Computed values

compound  system  method  remark  result
beta-gallium sesquioxide  interstitial hydrogen paired with interstitial hydrogen, charge 0, Cs symmetry, atom: the other of the defect's two H, with 1 H as neighbours  r²SCAN  the structure may be metastable in r2SCAN  on-site force constant along the stiffest axis (all other atoms fixed) 37.0 eV/Å²; middle eigenvalue of the on-site force-constant matrix with all other atoms held fixed 2.91 eV/Å²; self-force constant along the softest principal axis with the rest of the lattice frozen 2.13 eV/Å²; decrease in harmonic zero-point energy on replacing hydrogen with deuterium 73 meV
am-InGaZnO4  Zn atom (bonded to 4 O and 1 H; to 5 O without the defect; 1.85 Å from the defect) at an O vacancy holding one H (charge -1; as H on metal; the missing O was bonded to 1 Ga and 2 Zn; nearest metals Zn at 1.9 Å, Ga at 2.0 Å, Zn at 2.1 Å, Ga at 2.6 Å and Zn at 2.9 Å)  r²SCAN  such values missed their lab check; a learned potential made the glass; metals trap two of the electrons, and in HSE06 such forms are almost never as stable as charge +1; includes a lasting rearrangement of the glass  ⁶⁷Zn quadrupolar coupling constant C_Q 31.6 MHz; η (EFG) 0.53